DFT results

Formula, Symmetry, System, Functional, Remark, Result
bare monoclinic HfO2(001), -, "surface Hf atom (bonded to 6 O; 0.8 Å below the adsorbate-free surface's top heavy atom) beside intact adsorbed pyridine, coverage 0.95 per nm²", r2SCAN on r2SCAN+rVV10 geometries, "the surface is metastable, as it has a lower form; a bond of the surface opens", ground-state Bader charge of Hf 2.64 e; Bader charge of Hf with the core hole (hole charge included) 2.77 e
a-SiO₂ (4.1 OH/nm²), -, "reaction O-H* + MoOF4 → O-MoOF3* + HF, 1.45 nm² cell", rev-vdW-DF2//r2SCAN+rVV10, r2SCAN+rVV10 missed its lab check on barriers; one patch of a glass that a learned potential made; the slab has a lower form, energy barrier with respect to the adsorbed state 0.42 eV; ETS − E(separated reactants) -0.44 eV
clean W(110), -, "reaction HfCpCl3 → Hf(C5H5)Cl2* + Cl* (HfCpCl3 = trichloro(cyclopentadienyl)hafnium) at a full inhibitor layer of butanethiol (bound by BuSH → C4H9* + S* + ½ H2; 2.7 per nm²), 1.48 nm² cell, gas at 10 Pa", transition-state theory on rev-vdW-DF2//r2SCAN+rVV10, "not checked against measurements; no saddle was found; the inhibitors move aside, over an unknown barrier; the product can fall back, so it assumes a further step that takes 1 s; the products lie above the transition state; with estimated vibrations", "log10 of the site-normalised net rate (s⁻¹) at 150 °C, parallel reactions not considered -18.5; log10 of the site-normalised net rate (s⁻¹) at 250 °C, parallel reactions not considered -17.8; log10 of the site-normalised net rate (s⁻¹) at 350 °C, parallel reactions not considered -17.3"
a-InGaZnO₄, -, "O atom (bonded to 1 Ga and 2 Zn; to 1 Ga and 3 Zn without the defect; 2.81 Å from the defect) at an O vacancy holding two H (charge 0; as two H on metals; the missing O was bonded to 3 In and 1 Zn; nearest metals In at 2.1 Å, In at 2.3 Å, Zn at 2.3 Å, In at 2.4 Å and Zn at 2.9 Å)", r2SCAN, such values missed their lab check; a learned potential made the glass; includes a lasting rearrangement of the glass, C_Q(¹⁷O) 4.21 MHz; electric field gradient asymmetry parameter 0.83
β-Si₃N₄, -, "mercury on the silicon site (HgSi), charge -2, atom: N with 2 Si at 1.63 to 1.64 Å and 1 Hg at 2.09 Å, 2.1 Å from the defect", HSE06 ΔSCF on r2SCAN geometries, such values missed their lab check, ΔEB(N 1s) relative to the same site in the perfect lattice -2.55 eV; N 1s core-level binding energy shift relative to the average over N sites in the perfect crystal -2.45 eV
bare GaN(11-20) surface, -, "reaction SiH4(g) → SiH3* + H* (dissociative adsorption; SiH3 goes to the N atom and H to the Ga atom) at two bonded surface atoms (bare Ga and bare N), 1.14 nm² cell", transition-state theory on RPBE//r2SCAN+rVV10, r2SCAN+rVV10 missed its lab check on barriers, "log₁₀ of the rate of crossing the barrier from the gas, per free site, in s⁻¹, at p = 1 Torr and T = 700 °C -0.8; log₁₀ of the rate of crossing the barrier from the gas, per free site, in s⁻¹, at p = 1 Torr and T = 900 °C -0.3; log₁₀ of the rate of crossing the barrier from the gas, per free site, in s⁻¹, at p = 1 Torr and T = 1100 °C 0.2"
rutile TiO₂ supercell (8 formula units) containing 1 interstitial H plus 1 Er substituting for Ti, -, "lowest arrangement found, stress-free, space group P1, the ideal rutile cell's axes a ≤ b, single domain at 0 K and fixed strain", PBEsol, "the same calculation in r2SCAN+rVV10 missed its lab check; the cell is polar, so this may be a frozen ferroelectric's response; undoped rutile TiO2 comes out much too soft", avg. static dielectric constant κ 72.8; zero-frequency relative permittivity along a 65.5; b-axis static dielectric constant 72.0; total (ionic + electronic) dielectric constant in the c direction 81.1
"aq. H₂O₂ oxidation of GeH(SiH₃)₂-SiH₃ (Ge-Si bond, SiGe cluster model)", -, "3 further explicit waters, etchant at 1 mol/L, one-step oxidation", ωB97M-V/C-PCM//B3LYP-D4, this method missed its lab check; the change with temperature is unreliable; ωB97M-V's barriers for Ge and SiGe are far above those from measured etch rates, log10 of the Eyring rate constant per bond (s⁻¹) at 80 °C and 1 M etchant -9.4
the reaction HCOOH* → CHOH* + O* on Ir(211), -, -, optB88-vdW//rev-vdW-DF2, the same calculation in rev-vdW-DF2 missed its lab check, barrier height from the adsorbed reactant to the transition state 0.65 eV; transition-state energy referenced to the vapour-phase reactant -0.47 eV
bimolecular gas-phase addition step HI + MoOF₄ → Mo(OH)F₄I, -, -, ωB97M-V//ωB97X-D3(BJ), not checked against measurements, 298 K activation enthalpy for the singlet channel measured from the separated-reactant asymptote 126.8 kJ mol⁻¹
gaseous AlMe(tBu), -, name: (tert-butyl)(methyl)aluminium, binary-encounter-Bethe (BEB) theory on Hartree-Fock orbitals with an ωB97M-V threshold, not checked against measurements, "σ_ion (total, electron impact, 50 eV) 16.9 Å²; σ_ion (total, electron impact, 70 eV) 17.5 Å²; σ_ion (total, electron impact, 100 eV) 16.7 Å²; σ_ion (total, electron impact, 200 eV) 12.8 Å²; σ_ion (total, electron impact, 500 eV) 7.35 Å²; σ_ion (total, electron impact, 1000 eV) 4.41 Å²"
gas-phase reaction P(OtBu)3 + H2O → P(OH)(OtBu)2 + tBuOH, -, -, transition-state theory on PBE0-D3(BJ), not checked against measurements; the barrier from the reactants' complex may be much higher, log10 of the pseudo-first-order rate coefficient (s⁻¹) at 200 °C under 100 Pa of the co-reactant -17.0; log10 of the pseudo-first-order rate coefficient (s⁻¹) at 300 °C under 100 Pa of the co-reactant -13.7; log10 of the pseudo-first-order rate coefficient (s⁻¹) at 400 °C under 100 Pa of the co-reactant -11.3
a-InGaZnO (In:Ga:Zn = 3:1:2), -, "Zn atom (bonded to 4 O at 1.93 to 2.12 Å), defect-free, quenched sample 2", r2SCAN, "such values missed their lab check; a learned potential made the glass; the sign means little, as η is near 1", ⁶⁷Zn quadrupolar coupling constant C_Q 19.6 MHz; electric field gradient asymmetry parameter 0.93
aqueous reaction of water with the GaP model cluster Ga(OH)₂(H₂O)-PH₂ that breaks the Ga–P bond, -, "1 further explicit water, in pure water, hydrolysis", ωB97M-V/SMD//B3LYP-D4, "this method missed its lab check; the change with temperature is unreliable; the metal has fewer neighbors than in many solids, so may react far more easily than its film; the metal may hold too few waters; ωB97M-V's barriers on metals are below measured ones", activation free energy at 80 °C (largest rise from the reactants or any earlier minimum) 83.8 kJ mol⁻¹; log10(k_Eyring/s⁻¹) per bond at 80 °C in pure water 0.5; activation free energy at 160 °C (largest rise from the reactants or any earlier minimum) 96.2 kJ mol⁻¹; log10(k_Eyring/s⁻¹) per bond at 160 °C in pure water 1.4
gas-phase reaction Te(OiPr)2 → Te(OH)(OiPr) + propene, -, -, PBE0-D3(BJ), not checked against measurements, "reaction enthalpy change, ΔH_rxn (298 K) 77.6 kJ mol⁻¹; entropy change of the reaction at 298 K and 1 bar 191 J/(mol K)"
gaseous GeEt3, -, name: triethylgermanium, ωB97M-V//ωB97X-D3(BJ), not checked against measurements, IE_v 6.99 eV; adiabatic ionisation potential (AIP) 6.02 eV; vertical electron affinity 0.58 eV; adiabatic electron affinity EA_ad 1.32 eV; anion vertical detachment energy 1.80 eV
N diffusion into the Ru(0001) surface, -, "the most weakly bound atom of an adsorbed layer of 10.5 N atoms/nm² (6 per cell), with the others left on the surface, from its most stable site up to 2.15 Å deep to that 2.15 to 4.3 Å deep", RPBE + harmonic transition-state theory on rescaled rev-vdW-DF2 geometries and vibrations, not checked against measurements, log₁₀(k/s⁻¹) at 200 °C -3.6; log₁₀(k/s⁻¹) at 300 °C -0.7; log₁₀(k/s⁻¹) at 400 °C 1.4
"PtSi(011) surface step from PtF₆* + SiH₃* to PtF₅* + SiH₃F* (terminating layer Si, crystal axes b < a < c)", -, -, r2SCAN+rVV10//rev-vdW-DF2, this method puts whole depositions too far uphill, "reaction energy E_rxn, non-interacting separate adsorbates -0.98 eV"
"Pca2₁ ZrO₂ with 6.25% La on cation sites, compensated by vacancies on 1.56% of O sites", -, "(001) film at -2% biaxial strain, one quasi-random Zr30La2O63 cell, single domain, axis 1 the long one and 3 along the polarization as counted from fluorite", r2SCAN, not checked against measurements; functionals disagree widely, "effective thin-film piezoelectric coefficient d33,f (substrate-clamped, along the surface normal) -2.28 pm/V"
the gas-phase dissociative electron attachment e⁻ + Mo(NtBu)2(OH)2 → Mo(NtBu)(OH)2⁻ + NtBu, -, -, r2SCAN-D4//ωB97X-D3(BJ), not checked against measurements, 0 K thermochemical limit for the reaction 3.83 eV
LaAu, "Pnma, no. 62", "r2SCAN structure, axes b < c < a", r2SCAN+SOC + Boltzmann transport with a constant mean free path, not checked against measurements, "three-axis-averaged transverse orbital Δρ/ρ(0) at Bℓ = 100 T nm (ℓ the mean free path) 4.4 %; three-axis-averaged transverse orbital Δρ/ρ(0) at Bℓ = 1000 T nm (ℓ the mean free path) 120 %; longitudinal orbital magnetoresistance Δρ/ρ at Bℓ = 100 T nm, averaged over three axes 1.6 %; longitudinal orbital magnetoresistance Δρ/ρ at Bℓ = 1000 T nm, averaged over three axes 27 %"
(110) facet of ZnF₂, -, "reaction ZnCl* + F* → Zn vacancy + ZnFCl(g) at a top Zn atom (originally bonded to 5 F), 1.65 nm² cell", r2SCAN+rVV10, not checked against measurements, energy cost of releasing the etch product from the surface into the gas phase 3.61 eV
isolated Cr atom on suspended single-layer h-BN containing a hexavacancy whose 6 edge atoms are each passivated by one H, -, -, rev-vdW-DF2 on r2SCAN+rVV10 geometries, the same calculation in r2SCAN+rVV10 missed its lab check, "depth of the deepest binding site below the free-atom energy (positive if bound) 0.30 eV; ETS (through-sheet penetration, free atom = 0) 0.58 eV; energy change from an adatom on the pristine sheet to the most stable site -0.06 eV; transition-state energy for passing through the sheet, relative to an adatom on the pristine sheet 0.83 eV"
amorphous In-Zn-O with In:Zn = 1:3, -, "In atom (bonded to 6 O at 2.14 to 2.40 Å), defect-free, quenched sample 2", HSE06 on r2SCAN geometries, "such values missed their lab check, which had only other elements; a learned potential made the glass", ¹¹⁵In quadrupolar coupling constant C_Q 141 MHz
two-Si-backed N dangling-bond trap near Si₃N₄ on polar-face GaN, -, "2.4 Å into the amorphous Si3N4 from interface 2, the N face, (000-1), of GaN against Si3N4, total charge +1, reaction: N-H + H on an anion → bare N + H2", r2SCAN, one path at one site in one model; not checked against measurements, "reactant-state energy relative to the separated neutral dangling bond, H₂ gas molecule and hole at the top of the GaN valence band -2.80 eV; final-state energy minus the summed energies of the lone neutral dangling bond, gas-phase H₂ and a hole at the GaN valence band edge -0.73 eV"
HfZrO₄, "Pc, no. 7", "hydrogen interstitial neighboring an oxygen-site vacancy (Hᵢ–V_O), polar orthorhombic phase, Hf and Zr in alternate (001) planes, charge -3, on the O site with 2 Zr at 2.04 to 2.16 Å and 1 Hf at 2.13 Å", r2SCAN, -, mean QTAIM charge q(O) of 2 atoms 4.3 Å from the centre of the defect -1.33 e
wurtzite Al₀.₆₇Sc₀.₃₃N alloyed with Y at 8.33% of the cation sites, -, "(0001) film at +3% biaxial strain, one quasi-random Al28Sc16Y4N48 cell, single domain", r2SCAN, not checked against measurements, "piezoelectric stress constant e31 -0.69 C/m²; piezoelectric stress constant e15 -0.08 C/m²; e31,eff of a substrate-clamped thin film -4.00 C/m²"
breaking of the silicon-silicon bond in Si(OH)F₂-SiH₃ (a molecular model of silicon) by the F⁻ ion in water, -, "3 further explicit waters, etchant at 1 mol/L, associative path", LC-ωPBE-D3(BJ)/SMD//B3LYP-D4, this method missed its lab check, activation free energy at 25 °C (largest rise from the reactants or any earlier minimum) 91.0 kJ mol⁻¹; log10 of the Eyring rate constant per bond (s⁻¹) at 25 °C and 1 M etchant -3.1
Hf₃P₂, "Pnma, no. 62", "r2SCAN structure, axes b < c < a", r2SCAN + Boltzmann transport with a constant relaxation time, this method missed its lab check on Hall coefficients for a constant mean free path, "ordinary Hall coefficient R0 at 295 K in a weak field parallel to a (negative for electron-like carriers) -11.2 ×10⁻¹⁰ m³/C; low-field Hall coefficient R0 for H ∥ b at T = 295 K -31.8 ×10⁻¹⁰ m³/C; low-field ordinary RH (295 K, H ∥ c) -0.084 ×10⁻¹⁰ m³/C; direction-averaged ordinary low-field Hall coefficient RH at 295 K (negative for electrons) -14.4 ×10⁻¹⁰ m³/C"
adlayer of CH₃C on the Si termination of C54-structured TiSi₂(111), -, 1.36 nm² cell, optB88-vdW//rev-vdW-DF2, not checked against measurements; the surface itself rearranges; lies above a mixture of thinner and denser layers in rev-vdW-DF2, "adsorbate formation energy averaged over the layer, 5.9 nm⁻², with chemical potentials set by CH₄(g) and H₂(g) 1.91 eV"
amorphous Ga-Zn-O with Ga:Zn = 1:1, -, "Ga atom (bonded to 5 O; 3.74 Å from the defect) at an O vacancy (charge 0; the missing O was bonded to 1 Ga and 3 Zn; nearest metals Zn at 1.5 Å, Ga at 1.7 Å, Zn at 1.8 Å, Zn at 2.5 Å and Ga at 3.3 Å)", LAK on r2SCAN geometries, such values missed their lab check; a learned potential made the glass, nuclear quadrupole coupling constant C_Q of ⁷¹Ga -24.2 MHz
gaseous Mo(PF3)5, -, name: pentakis(trifluorophosphine)molybdenum, ωB97M-V//ωB97X-D3(BJ), -, weight of Mo-centered 4d orbitals in the vertical-ionization hole orbital 77 %; weight of P-centered 3p orbitals in the vertical-ionization hole orbital 10 %; weight of F-centered 2p orbitals in the vertical-ionization hole orbital 8 %; share of the vertical-ionization hole orbital not accounted for by the isolated atoms' occupied shells 4 %; rms radius of the hole orbital for vertical ionization 1.6 Å